- Sr-Ag-Zn compound Sr$_2$Ag$_2$Zn$_3$ in No. 12: r2SCAN meta-GGA mean net atomic charge of Sr from Bader analysis 1.37 e, mean net atomic charge of Ag from Bader analysis -0.82 e, mean net atomic charge of Zn from Bader analysis -0.37 e
- rubidium lead magnesium fluoride (Rb$_4$PbMg$_3$F$_{12}$) in No. 229: r2SCAN meta-GGA mean net atomic charge of Rb from Bader analysis 0.90 e, mean net atomic charge of Pb from Bader analysis 1.59 e, mean net atomic charge of Mg from Bader analysis 1.80 e, mean net atomic charge of F from Bader analysis -0.88 e
- IrSbBr$_6$ in No. 5: r²SCAN+rVV10 mean net atomic charge of Ir from Bader analysis 0.70 e, mean net atomic charge of Sb from Bader analysis 1.40 e, mean net atomic charge of Br from Bader analysis -0.35 e
- Ca$_6$P$_2$NS in No. 14: r2SCAN meta-GGA mean net atomic charge of Ca from Bader analysis 1.38 e, mean net atomic charge of P from Bader analysis -2.25 e, mean net atomic charge of N from Bader analysis -2.10 e, mean net atomic charge of S from Bader analysis -1.68 e
- BaPt2Sb2 in C2/m: r²SCAN+rVV10 mean net atomic charge of Ba from Bader analysis 1.33 e, mean net atomic charge of Pt from Bader analysis -0.92 e, mean net atomic charge of Sb from Bader analysis 0.25 e
- Cm$_2$Tl$_3$Pb$_3$ in No. 47: r2SCAN meta-GGA mean net Bader charge per curium atom 1.28 e, mean net atomic charge of Tl from Bader analysis -0.41 e, mean net atomic charge of Pb from Bader analysis -0.44 e
- CH$_4$AgClN$_2$S in No. 61: r²SCAN+rVV10 mean net atomic charge of Ag from Bader analysis 0.48 e, mean net atomic charge of C from Bader analysis 1.10 e, mean net atomic charge of N from Bader analysis -1.30 e, mean net atomic charge of H from Bader analysis 0.48 e, mean net atomic charge of S from Bader analysis -0.18 e, mean net atomic charge of Cl from Bader analysis -0.72 e
- C$_{16}$H$_6$Cu$_2$N$_{16}$ in No. 14: r²SCAN+rVV10 mean net atomic charge of Cu from Bader analysis 1.22 e, mean net atomic charge of C from Bader analysis 1.19 e, mean net atomic charge of N from Bader analysis -1.40 e, mean net atomic charge of H from Bader analysis 0.16 e